First-principles data

amorphous phase of InGaZnO4 (3 K/ps quench), In atom (neighbours O at 2.07, 2.08, 2.21, 2.27, 2.31 and 2.37 Å; nearest metal Zn at 3.06 Å; 4.49 Å from the defect) at an O vacancy (charge +1; the missing O was bonded to 1 In, 1 Ga and 1 Zn; nearest metals Ga at 1.6 Å, Zn at 1.8 Å, In at 2.0 Å, Zn at 3.4 Å and In at 3.4 Å) by HSE06 on r2SCAN geometries (remark: not checked against measurements; a learned potential made the glass; this method's Ga and In couplings were 30 to 70% too small in two measured radicals; the isotropic part lacks core polarization; this form is never the stable one in HSE06) → isotropic ¹¹⁵In hyperfine coupling 135 MHz, principal ¹¹⁵In hyperfine value (smallest in size) 131 MHz, principal ¹¹⁵In hyperfine value (middle in size) 131 MHz, principal ¹¹⁵In hyperfine value (largest in size) 143 MHz